Simulation summary

* ordered Sn₀.₃₇₅Si₀.₅Ge₀.₁₂₅ in R3, no. 146: GGA-PBE volume 23.5 Å³ per atom
* Co₂MoB₄(0 0 1) surface in Immm, no. 71, 12.4 Å thick: GGA-PBEsol mean distance to the nearest neighbour 1.921 Å, distance between the film's outermost nuclei 10.58 Å, shortest distance between two atoms 1.780 Å